Computed values

With HSE06, we obtain for Pt2CuIn (Pmmm) an electronic density of states near the Fermi level (within about 0.2 eV) of 0.206 states/eV per atom and a mean Fermi velocity ⟨v_F⟩ of 11.21 10⁵ m/s.

With r2SCAN+D3(BJ), we obtain for CdHfO3 (R-3, No. 148) (remark: doubtful: it includes the strain energy of another functional's geometry) a ΔH_f of -2.78 eV per atom.

With MACE-MPA-0 (machine-learned potential), we obtain for NbNi (Cmcm, No. 63) an atomic volume of 14.7 Å^3/atom.

With r2SCAN, we obtain for CuTl3P2Te2 (P-4m2, No. 115) a minimum optical phonon frequency ω_min at the Γ point (imaginary modes negative) of 31.86 cm-1.